Calculated properties

[r²SCAN+U+rVV10] Br3FeH4N [P1] (remark: without LO-TO splitting): highest phonon wavenumber at q = 0 (without LO–TO splitting) = 3443 cm^-1
[DFT (r2SCAN)] O5PdSrY2 [P4/mbm] (remark: has imaginary modes; without LO-TO splitting): highest phonon wavenumber at q = 0 (without LO–TO splitting) = 746 cm^-1
[r²SCAN+U] ferrous pyrophosphate [P-1] (remark: has imaginary modes; without LO-TO splitting): highest phonon wavenumber at q = 0 (without LO–TO splitting) = 1115 cm^-1
[DFT (r2SCAN)] LiS2Sc [R-3m] (remark: without LO-TO splitting): highest phonon wavenumber at q = 0 (without LO–TO splitting) = 372 cm^-1
[r²SCAN+U] AgCrO8S2 [C2/m] (remark: without LO-TO splitting): highest phonon wavenumber at q = 0 (without LO–TO splitting) = 1276 cm^-1
[DFT (r2SCAN)] As3RbZn4 [P4/mmm] (remark: without LO-TO splitting): highest phonon wavenumber at q = 0 (without LO–TO splitting) = 233 cm^-1
[PBEsol+U] RbEuO2 [R-3m] (remark: without LO-TO splitting): highest phonon wavenumber at q = 0 (without LO–TO splitting) = 447 cm^-1
[DFT (r2SCAN)] B3H18LiMgN2 [P63/m] (remark: without LO-TO splitting): highest phonon wavenumber at q = 0 (without LO–TO splitting) = 3514 cm^-1
[DFT (r2SCAN)] CoLiN2Sr2 [P42/mnm] (remark: without LO-TO splitting): highest phonon wavenumber at q = 0 (without LO–TO splitting) = 683 cm^-1
[r²SCAN+U] CaCrO10Si4 [P4/ncc] (remark: without LO-TO splitting): highest phonon wavenumber at q = 0 (without LO–TO splitting) = 1285 cm^-1
[DFT (r2SCAN)] pyrochlore lutetium titanate (remark: has imaginary modes; without LO-TO splitting): highest phonon wavenumber at q = 0 (without LO–TO splitting) = 802 cm^-1
[r²SCAN+rVV10] Br3IU [C2/m] (remark: without LO-TO splitting): highest phonon wavenumber at q = 0 (without LO–TO splitting) = 218 cm^-1